{"formula": "wolframite-type GaTaO4", "sg": "P2/c", "case": "O migration by the vacancy mechanism, charge: -2, path: the easiest that leads in all three directions", "xc": "r²SCAN on a learned potential's paths", "migration barrier in all three directions [eV]": 1.83}
{"formula": "monoclinic CaGe2O5", "case": "vacancy-mediated calcium self-diffusion, ion charge: 2, path: the easiest that leads in all three directions", "xc": "r²SCAN on a learned potential's paths", "migration barrier in all three directions [eV]": 3.63}
{"formula": "orthorhombic perovskite ScAlO3", "case": "vacancy-mediated oxygen self-diffusion, ion charge: -2, path: the easiest that leads in all three directions", "xc": "r²SCAN on a learned potential's paths", "migration barrier in all three directions [eV]": 0.91}
{"formula": "perovskite CaSnO3", "case": "vacancy-mediated oxygen self-diffusion, ion charge: -2, path: the easiest that leads in all three directions", "xc": "r²SCAN on a learned potential's paths", "migration barrier in all three directions [eV]": 0.75}
{"formula": "orthorhombic MgSiN2", "case": "vacancy-mediated magnesium self-diffusion, ion charge: 2, path: the easiest that leads in all three directions", "xc": "r²SCAN on a learned potential's paths", "migration barrier in all three directions [eV]": 1.09}
{"formula": "orthorhombic Mg2CdTeSe2", "sg": "Cmc21", "case": "vacancy-mediated magnesium self-diffusion, ion charge: 2, path: the easiest that leads in all three directions", "xc": "r²SCAN+rVV10 on a learned potential's paths", "migration barrier in all three directions [eV]": 1.14}
{"formula": "rhombohedral YOF", "sg": "R-3m", "case": "migration of the fluorine interstitial, ion charge: -1, path: the easiest that leads in all three directions", "xc": "r²SCAN on a learned potential's paths", "migration barrier in all three directions [eV]": 1.40}
{"formula": "tetragonal TiMoAl6", "sg": "P4/mmm", "case": "vacancy-mediated aluminum self-diffusion, path: the easiest that leads in all three directions", "xc": "r²SCAN on a learned potential's paths", "migration barrier in all three directions [eV]": 2.21}
{"formula": "rutile MoO2", "case": "vacancy-mediated oxygen self-diffusion, path: the easiest that leads in all three directions", "xc": "r²SCAN+U on a learned potential's paths", "migration barrier in all three directions [eV]": 1.18}
{"formula": "A15 Nb3Ge", "case": "vacancy-mediated niobium self-diffusion, path: the easiest that leads in all three directions", "xc": "r²SCAN on a learned potential's paths", "migration barrier in all three directions [eV]": 1.30}
{"formula": "tetragonal BaPd2InGa", "sg": "P4/nmm", "case": "migration of the palladium interstitial, path: the easiest that leads in all three directions", "xc": "r²SCAN on a learned potential's paths", "migration barrier in all three directions [eV]": 1.24}
{"formula": "ε-Ag3Sn", "sg": "Pmmn", "case": "Ag migration by the vacancy mechanism, path: the easiest that leads in all three directions", "xc": "r²SCAN on a learned potential's paths", "migration barrier in all three directions [eV]": 0.55}
{"formula": "monoclinic Sr2PdZrO6", "sg": "P21/c", "case": "vacancy-mediated strontium self-diffusion, ion charge: 2, path: the easiest that leads in all three directions", "xc": "r²SCAN on a learned potential's paths", "migration barrier in all three directions [eV]": 3.33}
{"formula": "kesterite Cu2ZnGeS4", "sg": "I-4", "case": "migration of the copper interstitial, ion charge: 1, path: the easiest that leads in all three directions", "xc": "r²SCAN on a learned potential's paths", "migration barrier in all three directions [eV]": 0.25}
{"formula": "hexagonal Ba3ZnSb2O9", "sg": "P63/mmc", "case": "vacancy-mediated zinc self-diffusion, ion charge: 2, path: the easiest that leads in all three directions", "xc": "r²SCAN on a learned potential's paths", "migration barrier in all three directions [eV]": 5.38}
{"formula": "cubic BaSnO3", "case": "migration of the barium interstitial, ion charge: 2, path: the easiest that leads in all three directions", "xc": "r²SCAN on a learned potential's paths", "migration barrier in all three directions [eV]": 1.77}
{"formula": "tetragonal Sr2Nb5O9", "sg": "P4/mmm", "case": "vacancy-mediated oxygen self-diffusion, path: the easiest that leads in all three directions", "xc": "r²SCAN on a learned potential's paths", "migration barrier in all three directions [eV]": 2.63}
{"formula": "triclinic HfZr3O8", "sg": "P-1", "case": "vacancy-mediated oxygen self-diffusion, ion charge: -2, path: the easiest that leads in all three directions", "xc": "r²SCAN on a learned potential's paths", "migration barrier in all three directions [eV]": 0.96}
{"formula": "orthorhombic BeSiN2", "sg": "Pna21", "case": "Be migration by the vacancy mechanism, charge: 2, path: the easiest that leads in all three directions", "xc": "r²SCAN on a learned potential's paths", "migration barrier in all three directions [eV]": 2.05}
{"formula": "CuAu-ordered CuAlSe2", "sg": "P-4m2", "case": "Cu migration by the interstitial mechanism, charge: 1, path: the easiest that leads in all three directions", "xc": "r²SCAN+rVV10 on a learned potential's paths", "migration barrier in all three directions [eV]": 0.51}
{"formula": "Ag2ZnSiS4", "sg": "Pc", "case": "Ag migration by the vacancy mechanism, charge: 1, path: the easiest that leads in all three directions", "xc": "r²SCAN on a learned potential's paths", "migration barrier in all three directions [eV]": 0.52}
{"formula": "hexagonal ZrO", "sg": "P-62m", "case": "migration of the oxygen interstitial, path: the easiest that leads in all three directions", "xc": "r²SCAN on a learned potential's paths", "migration barrier in all three directions [eV]": 3.40}
{"formula": "orthorhombic CsBF4", "sg": "Pnma", "case": "vacancy-mediated cesium self-diffusion, ion charge: 1, path: the easiest that leads in all three directions", "xc": "r²SCAN on a learned potential's paths", "migration barrier in all three directions [eV]": 0.96}
{"formula": "monoclinic Hg2CdS3", "sg": "Cc", "case": "migration of the cadmium interstitial, ion charge: 2, path: the easiest that leads in all three directions", "xc": "r²SCAN+rVV10 on a learned potential's paths", "migration barrier in all three directions [eV]": 0.36}